{"compound": "surface reaction CH2CC(ads) + O(ads) → CHCC(ads) + OH(ads) on W(110)", "method": "rev-vdW-DF2", "remark": "not checked against measurements", "reaction energy (each species adsorbed separately) [eV]": 0.99}
{"compound": "Si", "space_group": "Fd-3m", "system": "interstitial Co at the coherent twin boundary on (111), charge +1", "method": "r2SCAN", "remark": "not checked against measurements", "segregation energy (on the lowest site in the fault, negative if bound) [eV]": -0.004, "segregation energy (on the lowest site near the fault, negative if bound) [eV]": -0.009}
{"compound": "reaction Ni(tmeda)Cl2* → Ni(CH3N(CH2)CH2CH2N(CH3)CH3)Cl2* + H* on Al/Ni-terminated NiAl(110) precovered with 6.1 Cl per nm²", "system": "1.64 nm² cell, tmeda: tetramethylethylenediamine", "method": "optB88-vdW//rev-vdW-DF2", "remark": "the same calculation in rev-vdW-DF2 missed its lab check on clean surfaces' barriers; the search may have missed a lower arrangement of the layer; the barrier may be too low, as DFT didn't follow the whole path; any barrier to entering the layer is left out", "energy of the transition state relative to the gas-phase reactant [eV]": -0.73}
{"compound": "bare Ru(0001) versus amorphous Si3N4 with 4.3 NH2 and 4.3 NH per nm²", "system": "initial uptake of tricarbonyl(2,3-dimethylbutadiene)ruthenium after the inhibitor trimethoxy(propyl)silane (100 Pa; a layer with a one-molecule gap in each cell wherever it stays), precursor at 10 Pa", "method": "transition-state theory on rev-vdW-DF2//r²SCAN+rVV10 (no better than guessing on published processes)", "remark": "this method missed its lab check on sticking probabilities; first steps on ideal surfaces, not a film's selectivity; one patch of a glass that a learned potential made; the slab has a lower form; this approach missed its lab check on selectivity; uptake on Ru(0001) is rough", "log10 of the uptake rate on Ru(0001) over that on Si3N4 (150 °C)": 17.5, "log10 of the uptake rate on Ru(0001) over that on Si3N4 (250 °C)": 15.0, "log10 of the uptake rate on Ru(0001) over that on Si3N4 (350 °C)": 13.3}
{"compound": "CH2C(N)CH2O(a) → CH2C(N)CHO(a) + H(a) on the Cu(111) facet", "method": "optB88-vdW//rev-vdW-DF2", "remark": "the same calculation in rev-vdW-DF2 missed its lab check", "activation barrier from the adsorbed reactant [eV]": 1.03}
{"compound": "the gas-phase reaction AlMe2(NHtBu) → AlMe2 + NHtBu", "method": "PBE0-D3(BJ)", "Al-N distance to the leaving ligand in the reactant [Å]": 1.779, "total Wiberg-Mayer bond order to the leaving ligand": 0.97, "relaxed force constant of the bond that breaks [N/m]": 368, "Bader charge on the leaving ligand in the reactant [e]": -0.80, "electronic dissociation energy to unrelaxed fragments [kJ/mol]": 422}
{"compound": "amorphous Si3N4 with 4.3×10¹⁴ cm⁻² NH2 and 4.3×10¹⁴ cm⁻² NH", "system": "reaction [C4H10N]H* + HfCp(NMe2)3 → [C4H10N]Hf(C5H5)(NMe2)2* + HNMe2 (HfCp(NMe2)3 = (cyclopentadienyl)tris(dimethylamido)hafnium) at a full inhibitor layer of butylamine (bound by BuNH2 → C4H11N*; 1.7 per nm²), 1.16 nm² cell", "method": "r²SCAN+rVV10", "remark": "not checked against measurements; an unconfirmed saddle; its edge-sharing tetrahedra may be unusually reactive; one patch of a glass that a learned potential made; other bonds change too; the slab has a lower form", "transition-state energy (relative to the separated reactants) [eV]": -0.02, "activation barrier (from the adsorbed state) [eV]": 1.05}
{"compound": "ZnO (space group P63mc) doped with 2.6×10²¹ cm⁻³ I (6.25% of the O sublattice)", "system": "periodic array of neutral dopants, at the undoped r2SCAN lattice, site symmetry 3m", "method": "r2SCAN", "remark": "not checked against measurements", "mean nearest-neighbor distance of I [Å]": 2.512, "shortest nearest-neighbor distance of I [Å]": 2.485, "longest nearest-neighbor distance of I [Å]": 2.593, "displacement of I from the lattice site [Å]": 0.23, "mean nearest-neighbor distance of the replaced atom in the undoped host [Å]": 1.973}
{"compound": "Be + C system (two neutral atoms in free space)", "system": "lowest electronic state found, relative to the separate atoms", "method": "scalar-relativistic CCSD(T)", "remark": "not checked against measurements", "interaction energy (0.25 Å apart) [eV]": 426.5, "interaction energy (0.3 Å apart) [eV]": 284.7, "interaction energy (0.35 Å apart) [eV]": 196.8, "interaction energy (0.4 Å apart) [eV]": 140.5, "interaction energy (0.45 Å apart) [eV]": 103.5, "interaction energy (0.5 Å apart) [eV]": 78.57}
{"compound": "adsorbate-free Mo(110)", "system": "C atom (bonded to 2 C and S, and to Mo of the surface) of intact adsorbed PhSH, coverage 0.89 per nm²", "method": "r²SCAN ΔSCF on r²SCAN+rVV10 geometries", "remark": "its lab check passed, but had no case like this; at best metastable, as a reacted form is lower", "core-level C 1s binding energy (from the Fermi level, calibrated to one measured line) [eV]": 284.74}
{"compound": "gas-phase dissociative electron attachment e⁻ + 4-ClC6H4NH2 → C6H5ClN (SMILES [NH]c1ccc(Cl)cc1) + H⁻", "system": "parent molecule: 4-chloroaniline", "method": "r²SCAN-D4//ωB97X-D3(BJ)", "remark": "not checked against measurements", "thermochemical threshold energy at 0 K [eV]": 2.99}
{"compound": "gaseous TaF5(thf)", "system": "name: pentafluoro(tetrahydrofuran)tantalum", "method": "ωB97X-D3(BJ)", "shortest Ta-F distance (center to ligand) [Å]": 1.856, "longest Ta-F distance (center to ligand) [Å]": 1.891, "Ta-O distance [Å]": 2.187, "smallest F-Ta-F angle [degrees]": 88, "largest F-Ta-F angle [degrees]": 166, "smallest F-Ta-O angle [degrees]": 82}